Computed values

According to DFT-r2SCAN, Ag2SrGeF8(001) surface [P2/m, #10] (terminated by half a layer of Ag over F) has an outer atoms move out from slab middle (Ag) of -0.47 Å. According to DFT-r2SCAN, Ni2SrP2(103) surface [I4/mmm, #139] (terminated by Ni over P) has an outer atoms move out from slab middle (Ni) of -0.41 Å.